With transition-state theory on rev-vdW-DF2//r2SCAN+rVV10, we obtain for the reaction O-H* + SiHCl3 → O-SiHCl2* + HCl on model SiOCH: methylated a-SiO₂, 2.8 Si-CH₃ nm⁻², 1.4 OH nm⁻² (at a gas pressure of 10 Pa, in a 1.45 nm² simulation cell) (remark: not checked against measurements; one patch of a glass that a learned potential made; the slab may have a lower form) an Arrhenius activation energy for desorption of the gaseous product at 250 °C of 0.12 eV and a log10 of the rate coefficient for desorption of the gaseous product in s⁻¹ at 250 °C of 12.8. Calculations on the reaction Ru(tmm)(CO)3 → Ru(tmm)(CO)2* + CO (Ru(tmm)(CO)3 = tricarbonyl(trimethylenemethane)ruthenium) at a full inhibitor layer of HCOOH (bound by HCOOH + NH2* → CHO2* + NH3; 4.3 per nm²) on a-Si₃N₄ with an areal density of 4.3 per nm² for NH₂ and 4.3 per nm² for NH (at a gas pressure of 10 Pa, in a 1.16 nm² simulation cell) with transition-state theory on ωB97M-V//r2SCAN+rVV10 (remark: not checked against measurements; its edge-sharing tetrahedra may be unusually reactive; one patch of a glass that a learned potential made; the slab has a lower form; with estimated vibrations) yield an Arrhenius activation energy for desorption of the gaseous product at 250 °C of 0.24 eV and a log10 of the rate coefficient for desorption of the gaseous product in s⁻¹ at 250 °C of 12.0.